Simulation summary

1. Sc2InHf2N5 (R-3m, no. 166), pressure: 6 GPa: GGA-PBE lattice constant a 3.202 Å, c lattice constant 42.65 Å, density 8.312 g/cm^3, average nearest-neighbour interatomic distance 2.245 Å, min. Hf–1NN distance 2.093 Å, maximum first-shell Hf–neighbour separation r_max 2.322 Å
2. PbSiGe2 (R3m, no. 160): GGA-PBE (remark: doubtful: it includes the strain energy of another functional's geometry) E_form 0.25 eV atom⁻¹